Calculated properties

Mg3Y3IrAgCu (P3), neutral C interstitial, 27-atom cell, from the pure elements by HSE06 (remark: doubtful: it includes the strain energy of another functional's geometry) → E_f 0.67 eV
YbAl2 (Fd-3m), Si substituting for Al, 1 in 16 by r²SCAN+rVV10 → substitution energy E_sub -0.08 eV
LaRh2B2N (I4/mmm, tetragonal), oxygen atom occupying a nitrogen lattice site (O_N), 1 out of 5 by r²SCAN → average DOS within approximately ±0.4 eV of the Fermi level 0.176 states/eV per atom
Sc4Hf3ZrN8 (R-3m, rhombohedral), phosphorus atom occupying a nitrogen lattice site (P_N) (next to 2 Hf, 3 Sc and 1 Zr), 1 out of 16 by PBEsol → average DOS within approximately ±0.4 eV of the Fermi level 0.233 states/eV per atom
Rb2LiLuCl6 (Fm-3m, cubic), neutral lithium vacancy (V_Li), 40-atom host supercell, chemical potentials taken from the elemental phases by PBEsol+D3 (remark: doubtful: it includes the strain energy of another functional's geometry) → E_f 4.90 eV
Sn2Pb3STe4 (Imm2, orthorhombic) by PBEsol (remark: doubtful: the gap is so narrow that the bands may be inverted) → effective mass of electrons 0.32 m₀
Sc4PdIn3 (P4/mmm) by PBEsol → K0 81 GPa
Pt2Al3 (P-3m1, trigonal), neutral platinum vacancy (V_Pt), 45 atoms per supercell by r²SCAN → average outward displacement of the defect's nearest neighbors -0.013 Å, largest displacement of a host atom 0.098 Å